Ni$_{2}$Ti$_{6}$N [C2/m] by DFT (r2SCAN) (remark: metallic, and in good metals electrons carry most of the heat) → B/G ratio 2.59, speed of sound (longitudinal) 6.56 km s⁻¹, transverse speed of sound 3.31 km s⁻¹, v$_{m}$ 3.71 km s⁻¹, Debye temperature 458 K, glass limit of κ$_{lat}$ 1.3 W/mK
NbAuS$_{3}$ [Cmcm] by DFT (r2SCAN) → B/G ratio 2.18, speed of sound (longitudinal) 4.78 km s⁻¹, transverse speed of sound 2.55 km s⁻¹, v$_{m}$ 2.85 km s⁻¹, Debye temperature 320 K, glass limit of κ$_{lat}$ 0.78 W/mK
RbMnF4·H2O [C2/c] by r²SCAN+U → B/G ratio 2.03, speed of sound (longitudinal) 3.53 km s⁻¹, transverse speed of sound 1.92 km s⁻¹, v$_{m}$ 2.15 km s⁻¹, Debye temperature 274 K, glass limit of κ$_{lat}$ 0.75 W/mK
Sc2Mg2CuAuZn2 [P-4m2] by DFT (r2SCAN) (remark: metallic, and in good metals electrons carry most of the heat) → B/G ratio 1.99, speed of sound (longitudinal) 4.72 km s⁻¹, transverse speed of sound 2.59 km s⁻¹, v$_{m}$ 2.89 km s⁻¹, Debye temperature 332 K, glass limit of κ$_{lat}$ 0.82 W/mK